{"formula": "Sr2IrPt3In4", "sg": "P-4m2, no. 115", "xc": "GAM", "density of electronic states g(E) within roughly 0.2 eV on either side of the Fermi level [states/eV per atom]": 0.507}
{"formula": "MnMo7", "sg": "P4/mmm, no. 123", "case": "+1.6% biaxial strain in the (100) plane", "xc": "r2SCAN", "density of electronic states g(E) within roughly 0.2 eV on either side of the Fermi level [states/eV per atom]": 0.658, "near-EF spin polarization [%]": 22.48, "largest local magnetic moment (spin contribution) [Bohr magnetons]": 3.007}
{"formula": "In4BiS3", "sg": "I4/mmm, no. 139", "xc": "HSE06", "density of electronic states g(E) within roughly 0.2 eV on either side of the Fermi level [states/eV per atom]": 0.307}
{"formula": "Tm2O2Se", "sg": "P-3m1, no. 164", "xc": "r2SCAN", "density of electronic states g(E) within roughly 0.2 eV on either side of the Fermi level [states/eV per atom]": 0.781, "near-EF spin polarization [%]": -89.75, "largest local magnetic moment (spin contribution) [Bohr magnetons]": 1.857}
{"formula": "Ta2Nb2Ni5", "sg": "Immm", "xc": "PBEsol", "density of electronic states g(E) within roughly 0.2 eV on either side of the Fermi level [states/eV per atom]": 0.940}
{"formula": "Zr3C2", "sg": "P4/mbm", "xc": "r²SCAN+SOC", "density of electronic states g(E) within roughly 0.2 eV on either side of the Fermi level [states/eV per atom]": 0.559}
{"formula": "TiPt3Al5", "sg": "Imm2, no. 44", "case": "+1% uniaxial strain along [100]", "xc": "OFR2", "density of electronic states g(E) within roughly 0.2 eV on either side of the Fermi level [states/eV per atom]": 0.574}
{"formula": "Ge4SiC", "sg": "P3m1, no. 156", "case": "at 15 GPa", "xc": "HSE06", "density of electronic states g(E) within roughly 0.2 eV on either side of the Fermi level [states/eV per atom]": 0.103}